Calculated properties

compound	case	theory	remark	shortest H···acceptor distance among hydrogen bonds accepted from N [Å]	perpendicular height above the outermost heavy atom of the adsorbate-free substrate [Å]
AlN(0001) with 0.75 ML NH₂ and 0.25 ML NH₃ together capping every top Al atom	Br atom (no bond to the surface; accepting 3 H bonds from N) of reacted HBr (split into Br (with no bond to the surface) and H (on N)), coverage 1.00 per nm²	r2SCAN+rVV10	the slab has an unscreened polarization field; other products may be lower	2.17	2.6
β-Si₃N₄(0001) slab terminated by 6.0 NH₂ and 6.0 NH per square nanometer of surface	F atom (no bond to the surface; accepting 4 H bonds from N) of reacted XeF2 (split into Xe (with no bond to the surface), F (with no bond to the surface) and F (on Si)), coverage 0.67 per nm²	r2SCAN+rVV10	other products may be lower	1.69	1.1